beta-TaNO (space group P2₁/c), (001) surface, 10.3 Å thin film
functional: PBE
electron affinity (EA): 5.06 eV

SnBiSbTe₄ (space group R3m), two-dimensional structure, 1L
functional: rev-vdW-DF2
electron affinity (EA): 4.48 eV

BiSb₃Se₂Te₃S, two-dimensional structure
functional: HSE06@PBE
remark: doubtful
electron affinity (EA): 4.15 eV

Ga2SeS (space group R3m), sheet, 2 layers
functional: revPBE+D3(BJ)+SOC
remark: doubtful
electron affinity (EA): 3.56 eV

Hf₃ZrSSe₇ (space group Cm), two-dimensional structure, 1L
functional: HSE06@PBE
electron affinity (EA): 4.68 eV

ordered Ga₀.₂Al₀.₈As (space group Cm), (010) surface, 8.0 Å thin film
functional: r²SCAN
electron affinity (EA): 4.09 eV

HgMg3S2Te2 (space group P3m1), (11-20) surface, 10.8 Å film
functional: PBEsol
electron affinity (EA): 3.71 eV

ScInO₃ (space group R3̄), (0001) surface, 19.1 Å thin film
functional: r²SCAN
electron affinity (EA): 2.88 eV

InN (space group F4̄3m), (110) surface, 10.7 Å thin film
functional: RPBE
electron affinity (EA): 4.61 eV
lab value: InN (P63mc): electron affinity 5.8 eV (approximate)

β-PbO (space group Pbcm), sheet, 2 layers
functional: HSE06@PBE
electron affinity (EA): 2.24 eV

ordered Sn₀.₅Ge₀.₅O₂ (space group I4̄m2), (100) surface, 7.8 Å thin film
functional: PBEsol
electron affinity (EA): 5.24 eV

Tl₂As₂TiS₆ (space group P3̄), (101̄0) surface, 11.4 Å thin film
functional: PW91
electron affinity (EA): 3.91 eV